DFT results

With PBEsol+D3(BJ), we obtain for trigonal GaIn₃P₄ [P3m1] (remark: without LO-TO splitting) a highest phonon wavenumber at q = 0 (without LO–TO splitting) of 371 cm⁻¹.
Calculations on cubic ZnZr₃C [Pm-3m] with HSE (remark: without LO-TO splitting) yield a highest phonon wavenumber at q = 0 (without LO–TO splitting) of 629 cm⁻¹.
Calculations on monoclinic GaInCdSe₂Te₂ [C2] (at 1 GPa) with GGA-PBEsol (remark: without LO-TO splitting) yield a highest phonon wavenumber at q = 0 (without LO–TO splitting) of 239 cm⁻¹.
Calculations on rhombohedral AlAg₂Ba [R-3m] with HSE (remark: without LO-TO splitting) yield a highest phonon wavenumber at q = 0 (without LO–TO splitting) of 237 cm⁻¹.